Simulation summary

[DFT-r2SCAN] monoclinic NaV3O8 (sodium trivanadate) [P21/m], neutral point defect Va_O (site 6 of 8), 48-atom cell: total spin moment per cell = 2 μ_B, max. atomic spin moment m_s = 0.706 μ_B
[DFT-PBE] willemite-II Si3N4 [I-43d], O substituting for N, 1 in 16 (remark: doubtful): total spin moment per cell = 0.191 μ_B, max. atomic spin moment m_s = 0.012 μ_B
[DFT-PBEsol] rock-salt cesium chloride, neutral point defect v_Cs, 32-atom cell (remark: doubtful: the moment doesn't fit the electron count, so bands are partly filled on this k-mesh): total spin moment per cell = 0.739 μ_B, max. atomic spin moment m_s = 0.090 μ_B
[DFT-r2SCAN] orthorhombic Li4GeO4 (lithium orthogermanate) [Cmcm], neutral point defect v_Ge, 36-atom cell: total spin moment per cell = 4 μ_B, max. atomic spin moment m_s = 0.788 μ_B
[DFT-PBE] monoclinic CuGaO4Si [Cc], point defect Mn_Cu, 1 in 6 (remark: doubtful: the moment doesn't fit the electron count, so bands are partly filled on this k-mesh): total spin moment per cell = 4.786 μ_B, max. atomic spin moment m_s = 3.898 μ_B
[optB88-vdW] beta-yttrium disilicate, point defect In_Si, 1 in 6: total spin moment per cell = 0.996 μ_B, max. atomic spin moment m_s = 0.356 μ_B
[DFT-r2SCAN] tetragonal CoGa2O4 (cobalt gallate) [I41/amd], point defect Sb_Co, 1 in 4 (remark: doubtful: the moment doesn't fit the electron count, so bands are partly filled on this k-mesh): total spin moment per cell = 2.23 μ_B, max. atomic spin moment m_s = 2.650 μ_B
[DFT-PBEsol] monoclinic ordered AlAs0.875Sb0.125 [Pm], neutral point defect Al_As (site 6 of 7), 32-atom cell (remark: doubtful): total spin moment per cell = 0.370 μ_B, max. atomic spin moment m_s = 0.043 μ_B
[mBJ] orthorhombic Al2InN3 [Cmc21], neutral point defect v_Al (site 1 of 2), 24-atom cell: total spin moment per cell = 3 μ_B, max. atomic spin moment m_s = 0.578 μ_B
[PBE+D3(BJ)] demicheleite-(Br) (bismuth sulfobromide), point defect Te_Br, 25% Te: total spin moment per cell = 1 μ_B, max. atomic spin moment m_s = 0.321 μ_B
[r2SCAN+rVV10] monoclinic ordered Al1.5Ga1.5As2Bi [Cm], neutral point defect Ga_As (site 2 of 2), 48-atom cell (remark: doubtful): total spin moment per cell = 0.250 μ_B, max. atomic spin moment m_s = 0.025 μ_B
[DFT-HSE06] orthorhombic GeHfO8Sn2 [Cmm2], point defect Bi_Sn (site 1 of 2), 1 in 4 (remark: doubtful): total spin moment per cell = 0.000 μ_B, max. atomic spin moment m_s = 0.000 μ_B
[rVV10] zinc-blende cadmium telluride, point defect Bi_Te, 1 in 16 (remark: doubtful): total spin moment per cell = 0.004 μ_B, max. atomic spin moment m_s = 0.000 μ_B
[DFT-PBEsol] YAlN2 [R-3m], Hg substituting for Y, 1 in 7: total spin moment per cell = 0.985 μ_B, max. atomic spin moment m_s = 0.090 μ_B
[DFT-PBEsol] ordered W0.5Mo0.5S1.5Se0.5, point defect Sc_Mo in a sheet, 25% Sc (remark: doubtful: the moment doesn't fit the electron count, so bands are partly filled on this k-mesh): total spin moment per cell = 0.538 μ_B, max. atomic spin moment m_s = 0.086 μ_B
[WC] trigonal AlAs2Ga5P4 [P3m1], neutral point defect v_P (site 4 of 4), 36-atom cell (remark: doubtful): total spin moment per cell = 0.250 μ_B, max. atomic spin moment m_s = 0.022 μ_B
[DFT-PBE] trigonal ordered W0.75Mo0.25SSe [P3m1], point defect Bi_S (site 3 of 4), 1 in 12 (remark: doubtful): total spin moment per cell = 0.492 μ_B, max. atomic spin moment m_s = 0.136 μ_B
[PBE+D3(BJ)] tetragonal ordered Mg0.75Cd0.125Zn0.125O [P4/mmm], point defect P_O (next to 6 Mg), 1 in 16 (remark: doubtful: the moment doesn't fit the electron count, so bands are partly filled on this k-mesh): total spin moment per cell = 0.555 μ_B, max. atomic spin moment m_s = 0.260 μ_B
[DFT-PBEsol] Sc2O3 [P-3m1], N substituting for O (6-fold site), 11.1% N: total spin moment per cell = 1 μ_B, max. atomic spin moment m_s = 0.602 μ_B
[DFT-PBE] monoclinic ordered Sn0.5GeSi1.5N4 [C2], point defect Ga_Si (site 2 of 2), 1 in 6: total spin moment per cell = 0.999 μ_B, max. atomic spin moment m_s = 0.166 μ_B
[DFT-PBEsol] monoclinic KFeS2 (potassium dithioferrate) [C2/c], point defect Se_S, 1 in 16 (remark: doubtful): total spin moment per cell = 0.000 μ_B
[RPBE] Cd5HgS5Se [P3m1], neutral Cd vacancy (site 1 of 5), 36-atom cell (remark: doubtful): total spin moment per cell = 0.106 μ_B, max. atomic spin moment m_s = 0.012 μ_B
[DFT-HSE06] zinc-blende AlP [F-43m], neutral Al interstitial, 32-atom cell (remark: doubtful): total spin moment per cell = 0.248 μ_B, max. atomic spin moment m_s = 0.019 μ_B
[DFT-PBE] orthorhombic HfO8Sn3 [Pmmm], neutral point defect v_Sn (site 3 of 3), 24-atom cell: total spin moment per cell = 4 μ_B, max. atomic spin moment m_s = 0.571 μ_B
[WC] Li12WMoN8 [P-4m2], neutral Li vacancy (site 1 of 4), 44-atom cell: total spin moment per cell = 0.916 μ_B, max. atomic spin moment m_s = 0.148 μ_B
[DFT-PBE] rhombohedral InO4ScZn [R3m], neutral point defect Cu_i, 28-atom cell (remark: doubtful): total spin moment per cell = 0.105 μ_B, max. atomic spin moment m_s = 0.020 μ_B
[DFT-r2SCAN] trigonal ordered MgS0.25Te0.75 [P3m1], neutral point defect v_Mg (site 2 of 4), 32-atom cell (remark: doubtful: the moment doesn't fit the electron count, so bands are partly filled on this k-mesh): total spin moment per cell = 1.633 μ_B, max. atomic spin moment m_s = 0.221 μ_B
[DFT-PBE] rhombohedral NiO3Sb [R3], point defect Cl_O (site 2 of 2), 1 in 24: total spin moment per cell = 1 μ_B, max. atomic spin moment m_s = 1.430 μ_B
[r2SCAN+D3(BJ)] rhombohedral ordered In0.75Al0.25P0.75As0.25 [R3m], neutral point defect v_P, 32-atom cell (remark: doubtful): total spin moment per cell = 0.927 μ_B
[RPBE] ilmenite-type MnNiO3, neutral point defect v_Mn, 40-atom cell: total spin moment per cell = 7 μ_B, max. atomic spin moment m_s = 2.547 μ_B
[DFT (LDA)] tetragonal Fe3MnNi12 [P4/mmm]: total spin moment per cell = 18.6 μ_B, max. atomic spin moment m_s = 3.070 μ_B
[AM05] cubic ordered Hf0.75Ti0.25O2 [P-43m], point defect Ta_Ti, 1 in 4: total spin moment per cell = 1.001 μ_B, max. atomic spin moment m_s = 0.302 μ_B